First-principles data

1. Ni3CoFe2 in Cmmm, neutral V_Co, 36-atom cell: hybrid DFT (HSE06) density of states within about 0.4 eV of the Fermi level 0.303 states/eV per atom, spin polarisation near the Fermi level -26.65 %, net spin moment of the cell 59.66 μB, largest spin moment on one atom 3.373 μB
2. CaO, Ge_O, 6.25% Ge: DFT (r2SCAN) lattice constant a 4.893 Å, mean distance from the doped site to its 6 nearest neighbours 2.663 Å, change in volume per atom 6.244 %
3. A15 AlNb3, Rh_Al, 1 in 8: DFT (r2SCAN) substitution energy -0.65 eV
4. Re2Mo2S5Te2Se in Pm: DFT (LDA) density of states within about 0.4 eV of the Fermi level 0.402 states/eV per atom